Computed values

[r2SCAN+rVV10 shifted to the HSE06 gap] CaPRbS₄ [P2₁/m]: refractive index at long wavelengths = 2.06, electronic permittivity = 4.23, refractive index at 589 nm = 2.12, birefringence at long wavelengths = 0.051, birefringence at 589 nm = 0.062, Abbe number = 23
[HSE06] C₁₃H₁₇Cl₂NO [P2₁]: computed least direct gap = 5.11 eV, computed band gap with spin-orbit coupling = 5.08 eV
[r2SCAN] BPt₆SiSr₂ [R3̄m]: computed band gap = 0.0 eV
[r2SCAN] As₂LaPdRh [P4/nmm]: unscreened plasma energy of free electrons = 4.09 eV, least unscreened plasma energy over polarisations = 2.71 eV, lowest plasmon = 15.73 eV, plasmonic quality −ε1/ε2 at 633 nm = 0.04, sunlight absorbed by an opaque piece = 47 %, daylight through a 10 nm film = 43 %